Computed values

According to r2SCAN+rVV10, isolated Y atom on free-standing monolayer 1H-MoS₂ with one Nb-for-Mo substitution (remark: this method missed its lab check) has a −ΔE_ads at the most stable site, relative to the free atom of 4.32 eV, a transition-state energy for penetration relative to the free atom of 1.44 eV, an energy at the most stable site relative to bulk Y of 0.02 eV, an E_TS for penetration vs. bulk Y of 5.77 eV, a most favourable site energy, adatom on the perfect sheet taken as zero of -1.68 eV and a saddle-point energy for permeation through the sheet, relative to an adatom on the pristine sheet of 4.08 eV.

At the r2SCAN level, the Cu-F pair (Cu on Mo's site and F off-centre on a vacant Mo site) in Mo (Im-3m) (108-site supercell, 2.58 Å apart, on lattice sites 2.73 Å apart, sharing 1 host neighbour, F beside 4 Mo) (remark: this method missed its lab check on indium's pairs in Cu and Ag; may include binding to the vacancy beside F; the interaction reaches far, so further shells and periodic images may matter) shows a binding energy E_b (positive values indicate an attractive interaction) of 0.556 eV.

At the HSE06-D3(BJ) on r2SCAN+rVV10 geometries level, one H atom on free-standing graphene with a four-atom hole (one C and its three neighbours) (remark: barely checked against measurements) shows an E(host) + E(free atom) − E(host + atom) at the lowest-energy site of 2.79 eV, an adsorption energy vs ½ H₂ at the lowest-energy site of -0.53 eV and an energy of the most stable site referenced to the pristine-sheet adatom of -2.01 eV.

At the PBEsol on rescaled r2SCAN geometries level, the substitutional-interstitial V-N pair (V on the Cu site) in copper (Fm3̄m) (supercell of 108 sites, pair distance 4.08 Å, 1 shared host neighbour, N with 6 neighbouring Cu) (remark: not checked against measurements; may not be converged with the k-mesh) shows a binding energy E_b (positive values indicate an attractive interaction) of 0.022 eV.

At the r2SCAN level, the Al-Cl pair (Al on Ru's site and Cl off-centre on a vacant Ru site) in Ru (P63/mmc) (96-site supercell, 3.68 Å apart, on lattice sites 4.27 Å apart, sharing 3 host neighbours, Cl beside 3 Ru) (remark: this method missed its lab check on indium's pairs in Cu and Ag; may include binding to the vacancy beside Cl; the interaction reaches far, so further shells and periodic images may matter) shows a binding energy E_b (positive values indicate an attractive interaction) of -0.080 eV.

According to HSE06+rVV10 on r2SCAN+rVV10 geometries, one Hf atom on free-standing graphene with a six-atom hole (one ring) whose 6 rim atoms each carry one F (remark: the same calculation in r2SCAN+rVV10 missed its lab check; a lower state that displaces an atom of the sheet isn't counted) has a −ΔE_ads at the most stable site, relative to the free atom of 1.98 eV and a most favourable site energy, adatom on the perfect sheet taken as zero of -0.35 eV.

According to r2SCAN+rVV10, individual Cd atom on a free-standing 1H-WSe₂ membrane with a defect cut from its upper face by removing one W and three Se atoms bonded to it (remark: this method missed its lab check) has a −ΔE_ads at the most stable site, relative to the free atom of 1.23 eV, a transition-state energy for penetration relative to the free atom of -0.80 eV, an energy at the most stable site relative to bulk Cd of 0.10 eV, an E_TS for penetration vs. bulk Cd of 0.53 eV, a most favourable site energy, adatom on the perfect sheet taken as zero of -1.01 eV and a saddle-point energy for permeation through the sheet, relative to an adatom on the pristine sheet of -0.58 eV.

At the r2SCAN+rVV10 level, one Sr atom on suspended single-layer h-BN with a 21.8° tilt GB made of 5-7 rings, N-N bonded (remark: this method missed its lab check) shows a −ΔE_ads at the most stable site, relative to the free atom of 2.07 eV, a transition-state energy for penetration relative to the free atom of 3.25 eV, an energy at the most stable site relative to bulk Sr of -0.10 eV, an E_TS for penetration vs. bulk Sr of 5.23 eV, a most favourable site energy, adatom on the perfect sheet taken as zero of -1.85 eV and a saddle-point energy for permeation through the sheet, relative to an adatom on the pristine sheet of 3.48 eV.

According to RPBE on r2SCAN+rVV10 geometries, one Cs atom on free-standing monolayer h-BN with a four-atom hole (one N and its three neighbours) whose 6 rim atoms each carry one H (remark: the same calculation in r2SCAN+rVV10 missed its lab check) has a −ΔE_ads at the most stable site, relative to the free atom of -0.06 eV, a transition-state energy for penetration relative to the free atom of 2.79 eV, a most favourable site energy, adatom on the perfect sheet taken as zero of -0.04 eV and a saddle-point energy for permeation through the sheet, relative to an adatom on the pristine sheet of 2.69 eV.

According to RPBE on r2SCAN+rVV10 geometries, one Li atom on free-standing pristine monolayer 1H-WSe2, at 2% biaxial tension (remark: the same calculation in r2SCAN+rVV10 missed its lab check) has a −ΔE_ads at the most stable site, relative to the free atom of 0.98 eV and a transition-state energy for penetration relative to the free atom of 1.69 eV.

According to PBEsol on rescaled r2SCAN geometries, a pair of carbon and oxygen interstitials in tungsten (Im3̄m) (separated by 2.95 Å, 1 host atom adjacent to both, 6 W around C, 4 W around O, 108-site supercell) (remark: not checked against measurements; the interaction reaches far, so further shells and periodic images may matter) has a binding energy E_b (positive values indicate an attractive interaction) of 0.408 eV.

According to r2SCAN+rVV10, individual Cs atom on a free-standing 1H-WS₂ membrane with a defect cut from its upper face by removing one W and three S atoms bonded to it (remark: this method missed its lab check) has a −ΔE_ads at the most stable site, relative to the free atom of 3.16 eV, a transition-state energy for penetration relative to the free atom of 2.26 eV, an energy at the most stable site relative to bulk Cs of -2.39 eV, an E_TS for penetration vs. bulk Cs of 3.03 eV, a most favourable site energy, adatom on the perfect sheet taken as zero of -1.47 eV and a saddle-point energy for permeation through the sheet, relative to an adatom on the pristine sheet of 3.95 eV.

According to r2SCAN+rVV10, V adatom on a free-standing 1H-WSe₂ monolayer with a nearest-neighbour Se divacancy in the top layer (remark: this method missed its lab check) has a −ΔE_ads at the most stable site, relative to the free atom of 4.13 eV, a transition-state energy for penetration relative to the free atom of -1.32 eV, an energy at the most stable site relative to bulk V of 0.78 eV, an E_TS for penetration vs. bulk V of 3.59 eV, a most favourable site energy, adatom on the perfect sheet taken as zero of -2.58 eV and a saddle-point energy for permeation through the sheet, relative to an adatom on the pristine sheet of 0.22 eV.

At the HSE06+rVV10 on r2SCAN+rVV10 geometries level, a single In atom on unsupported pristine trigonal-prismatic (1H) monolayer MoS₂ at 4% equibiaxial tensile strain (remark: the same calculation in r2SCAN+rVV10 missed its lab check) shows a −ΔE_ads at the most stable site, relative to the free atom of 2.19 eV and a transition-state energy for penetration relative to the free atom of 1.92 eV.

According to HSE06+rVV10 on r2SCAN+rVV10 geometries, single Cd atom on unsupported 1H-phase MoTe₂ monolayer with one substitutional O at an upper-face Te site (remark: the same calculation in r2SCAN+rVV10 missed its lab check) has a −ΔE_ads at the most stable site, relative to the free atom of 0.61 eV, a transition-state energy for penetration relative to the free atom of 2.13 eV, a most favourable site energy, adatom on the perfect sheet taken as zero of -0.33 eV and a saddle-point energy for permeation through the sheet, relative to an adatom on the pristine sheet of 2.41 eV.

According to rev-vdW-DF2 on r2SCAN+rVV10 geometries, single Zr atom on unsupported 1H-phase WS₂ monolayer with one substitutional O at an upper-face S site (remark: the same calculation in r2SCAN+rVV10 missed its lab check; a lower state that displaces an atom of the sheet isn't counted) has a −ΔE_ads at the most stable site, relative to the free atom of 3.70 eV and a most favourable site energy, adatom on the perfect sheet taken as zero of -1.21 eV.

At the RPBE-D3(0) on r2SCAN+rVV10 geometries level, single S atom on free-standing graphene, V6 pore, 6 rim C–F terminations (one F per rim atom) (remark: barely checked against measurements) shows an E(host) + E(free atom) − E(host + atom) at the lowest-energy site of 1.20 eV and an energy of the most stable site referenced to the pristine-sheet adatom of -0.59 eV.

According to RPBE on r2SCAN+rVV10 geometries, one Re atom on free-standing monolayer 1H-MoSe2 with a vacancy of one Mo and all its six Se neighbours (remark: the same calculation in r2SCAN+rVV10 missed its lab check; includes a lasting relaxation of the sheet; the empty opening is metastable; a lower state that displaces an atom of the sheet isn't counted) has a −ΔE_ads at the most stable site, relative to the free atom of 7.12 eV and a most favourable site energy, adatom on the perfect sheet taken as zero of -6.55 eV.

According to r2SCAN+rVV10, a single Sc atom on free-standing graphene with a divacancy, 4 rim atoms replaced by N and O in turn (remark: this method missed its lab check) has a −ΔE_ads at the most stable site, relative to the free atom of 5.42 eV, a transition-state energy for penetration relative to the free atom of -4.71 eV, an energy at the most stable site relative to bulk Sc of -1.22 eV, an E_TS for penetration vs. bulk Sc of -0.52 eV, a most favourable site energy, adatom on the perfect sheet taken as zero of -3.86 eV and a saddle-point energy for permeation through the sheet, relative to an adatom on the pristine sheet of -3.16 eV.

At the RPBE on rescaled r2SCAN geometries level, a pair of carbon and hydrogen interstitials in rhodium metal (Fm3̄m) (supercell: 108 sites, separation: 2.77 Å, shared host neighbors: 2, Rh neighbors: 6 for C, 6 for H) (remark: not checked against measurements) shows a binding energy E_b (positive values indicate an attractive interaction) of -0.020 eV.

At the RPBE on rescaled r2SCAN geometries level, the F-O pair (both atoms off-center substitutionals on Ni sites) in nickel monoaluminide (Pm3̄m) (CsCl structure type, 108-site cell, pair separation 2.40 Å (site separation 2.86 Å), no common host neighbour, F with 2 Al neighbours, O with 4 Al neighbours) (remark: not checked against measurements; may include binding to the vacancies beside the guests; the interaction reaches far, so further shells and periodic images may matter) shows a binding energy E_b (positive values indicate an attractive interaction) of 0.975 eV.

At the RPBE on r2SCAN+rVV10 geometries level, Cs adatom on a free-standing GaSe monolayer containing a single top-layer Se vacancy (remark: the same calculation in r2SCAN+rVV10 missed its lab check) shows a −ΔE_ads at the most stable site, relative to the free atom of 1.87 eV and a most favourable site energy, adatom on the perfect sheet taken as zero of -0.95 eV.

At the r2SCAN level, the complex of two manganese atoms replacing two aluminum atoms in ruthenium aluminide (Pm3̄m) (CsCl type, 108-site supercell, r = 3.02 Å (lattice-site distance 2.98 Å), 4 common host neighbours, ferromagnetic configuration) (remark: not checked against measurements; the lone Mn would take another site where the host is poor in Ru) shows a binding energy E_b (positive values indicate an attractive interaction) of -0.093 eV.

According to rev-vdW-DF2 on r2SCAN+rVV10 geometries, one Ga atom on a free-standing 1H-MoTe₂ monolayer with a top-bottom Te vacancy pair at the closest possible separation (remark: the same calculation in r2SCAN+rVV10 missed its lab check; at its deepest site the atom has taken the place of one Mo, which it pushed off) has a −ΔE_ads at the most stable site, relative to the free atom of 2.62 eV and a most favourable site energy, adatom on the perfect sheet taken as zero of -1.38 eV.

According to RPBE on r2SCAN+rVV10 geometries, single Sr atom on S-deficient freestanding monolayer 1T-SnS₂, one S atom removed from the top surface (remark: the same calculation in r2SCAN+rVV10 missed its lab check; a lower state that displaces an atom of the sheet isn't counted) has a −ΔE_ads at the most stable site, relative to the free atom of 3.84 eV and a most favourable site energy, adatom on the perfect sheet taken as zero of -0.53 eV.

According to rev-vdW-DF2 on r2SCAN+rVV10 geometries, a single Ta atom on unsupported pristine trigonal-prismatic (1H) monolayer WSe₂ at 2% equibiaxial tensile strain (remark: the same calculation in r2SCAN+rVV10 missed its lab check) has a −ΔE_ads at the most stable site, relative to the free atom of 4.52 eV.

According to rev-vdW-DF2 on r2SCAN+rVV10 geometries, one Ta atom on free-standing single-layer 1H-MoS₂ with 2 S vacancies at nearest separation across the two faces, at +4% (tensile) biaxial strain (remark: the same calculation in r2SCAN+rVV10 missed its lab check) has a −ΔE_ads at the most stable site, relative to the free atom of 7.29 eV, a transition-state energy for penetration relative to the free atom of -5.48 eV, a most favourable site energy, adatom on the perfect sheet taken as zero of -3.61 eV and a saddle-point energy for permeation through the sheet, relative to an adatom on the pristine sheet of -1.79 eV.

According to RPBE on rescaled r2SCAN geometries, the defect complex of As_Si with off-centre C_Ni in nickel monosilicide (Pnma) (MnP prototype, 96-site cell, d_pair = 4.22 Å, d_sites = 3.48 Å, no host atom neighboring both defects, C adjacent to 4 Si + 1 Ni) (remark: not checked against measurements; may include binding to the vacancy beside C; the interaction reaches far, so further shells and periodic images may matter) has a binding energy E_b (positive values indicate an attractive interaction) of -0.064 eV.